| Formula | Symmetry | Method | Formation energy per atom [eV per atom] |
|---|---|---|---|
| Na<sub>2</sub>AuH<sub>5</sub> | I4mm, no. 107 | r2SCAN | -0.15 |